DFT results

crystal; symmetry; case; method; remark; formation energy [eV]
PdBiS (palladium bismuth sulfide); #198; neutral missing Pd atom, 24-atom cell, chemical potentials of the pure elements; DFT-PBEsol; -; 1.12
ScBiO3; P-1; neutral Sc-on-Bi antisite, 30-atom cell, from the pure elements; TM; doubtful: it includes the strain energy of another functional's geometry; -4.91
Y2Ni4AlSi3 (yttrium nickel aluminum silicide); #115; neutral Al-on-Si antisite defect (4-fold site), 30-atom cell, chemical potentials of the pure elements; DFT-PBEsol; -; 0.72
IrCu7; Fm-3m; neutral Cu-on-Ir antisite, 32-atom cell, Cu-rich; PET-MAD-S 1.6 (machine-learned potential); -; 0.09
In2GaN3 (indium gallium nitride); #20; neutral missing Ga atom, 24-atom cell, chemical potentials of the pure elements; DFT-PBEsol; -; 7.67
MgZn3SeTe3; R3m; neutral Se-on-Te antisite (site 3 of 3), 32-atom cell, from the pure elements; hybrid DFT (HSE06); doubtful: it includes the strain energy of another functional's geometry; -0.47
B8PAs6Sb; #8; neutral missing B atom (site 4 of 8), 32-atom cell, chemical potentials of the pure elements; r2SCAN+D3(BJ)-ATM; doubtful: it includes the strain energy of another functional's geometry; 1.62
PBr5; #57; neutral missing Br atom (site 1 of 4), in the bromine-rich limit, using a cell of 48 atoms; optB86b-vdW; doubtful: it includes the strain energy of another functional's geometry; 1.84
CaSc2Zr3N6; P-1; neutral Zr vacancy (site 1 of 2), 36-atom cell, from the pure elements; MACE-MPA-0 (machine-learned potential); -; 5.05
BaRu2Ge2; Fddd; neutral Ru-on-Ge antisite, 30-atom cell, from the pure elements; hybrid DFT (HSE06); doubtful: it includes the strain energy of another functional's geometry; 3.80
Hf2Ta3Ge4 (hafnium tantalum germanide); #14; neutral Ta-on-Ge antisite defect (next to 1 Ge, 3 Hf and 5 Ta), 36-atom cell, chemical potentials of the pure elements; hybrid DFT (HSE06); doubtful: it includes the strain energy of another functional's geometry; 3.41
Sn2Ge5Si9; #1; neutral missing Sn atom (next to 1 Ge and 3 Si), 32-atom cell, chemical potentials of the pure elements; TPSS; doubtful: it includes the strain energy of another functional's geometry; 1.25
Pd5AuIn2 intermetallic; #139; neutral missing Au atom, 32-atom cell, chemical potentials of the pure elements; DFT (r2SCAN); -; 1.26
RuBr3 (ruthenium bromide); #193; neutral Br interstitial, in the ruthenium-rich limit, using a cell of 24 atoms; hybrid DFT (HSE06); doubtful: it includes the strain energy of another functional's geometry; 2.39
V2SnO6 (vanadium tin oxide); #162; neutral Li interstitial defect, 27-atom cell, chemical potentials of the pure elements; AM05; doubtful: it includes the strain energy of another functional's geometry; -0.97
Hf2V3Co intermetallic; #166; neutral B interstitial defect, 24-atom cell, chemical potentials of the pure elements; PET-OMat-S (machine-learned potential); -; 0.38
K4AuCuAs2 (potassium gold copper arsenide); #12; neutral missing Cu atom, 32-atom cell, chemical potentials of the pure elements; hybrid DFT (HSE06); doubtful: it includes the strain energy of another functional's geometry; 1.36
CuSnBi; F-43m; neutral Bi-on-Cu antisite, 24-atom cell, from the pure elements; DFT (r2SCAN); -; 1.50
GaAl2N3 (gallium aluminum nitride); #12; neutral Ga-on-Al antisite defect (site 1 of 2), 48-atom cell, chemical potentials of the pure elements; hybrid DFT (HSE06); -; 2.66
SrCaTi2O6 (strontium calcium titanium oxide); #121; neutral missing Ti atom, 40-atom cell, chemical potentials of the pure elements; MACE-MPA-0 (machine-learned potential); -; 14.17
InYAl2N4 (indium yttrium aluminum nitride); #156; neutral In interstitial, +3% biaxial strain in the (0001) plane of the ordered structure, 32-atom supercell, referenced to the pure elements; DFT (LDA); doubtful: it includes the strain energy of another functional's geometry; 3.95
Rb2ZnAsH; P21/m; neutral H vacancy, 30-atom cell, from the pure elements; DFT (r2SCAN); -; 0.99
La3CuN3; P4/mmm; neutral La vacancy (6-fold site), 28-atom cell, from the pure elements; DFT-PBEsol; -; 5.34
RbK3Na2As2; P3m1; neutral H interstitial, 32-atom cell, from the pure elements; PBEsol+D3; doubtful: it includes the strain energy of another functional's geometry; 0.40
Cd5ZnSe5Te; Pmm2; neutral Se vacancy (site 4 of 5), 24-atom cell, from the pure elements; optB88-vdW; doubtful: it includes the strain energy of another functional's geometry; 2.35
ScPd2In2 intermetallic; #164; neutral Pd-on-Sc antisite defect, 30-atom cell, chemical potentials of the pure elements; DFT (r2SCAN); -; 1.80
CaAgAsO4; #63; neutral As-on-Ag antisite defect, 28-atom cell, chemical potentials of the pure elements; hybrid DFT (HSE06); -; 2.35
Pt3Pd13 intermetallic; #38; neutral missing Pd atom (site 6 of 7), in the platinum-rich limit, using a cell of 32 atoms; hybrid DFT (HSE06); doubtful: it includes the strain energy of another functional's geometry; 1.02
WMo3Se2Te6; #8; neutral Se-on-Te antisite defect (site 1 of 6), 24-atom cell, chemical potentials of the pure elements; r2SCAN+rVV10; -; -0.63
MgCd2SeTe2; #5; neutral missing Mg atom, 24-atom cell, chemical potentials of the pure elements; DFT-PBEsol; -; 3.07
YPt3Ni2; P6/mmm; neutral Ni vacancy, 36-atom cell, from the pure elements; DFT (r2SCAN); -; 0.72
MgCdZn2Te4 (magnesium cadmium zinc telluride); #82; neutral Cd-on-Zn antisite defect (site 1 of 2), 40-atom cell, chemical potentials of the pure elements; PET-MAD-S 1.6+D3(BJ) (machine-learned potential); -; 0.06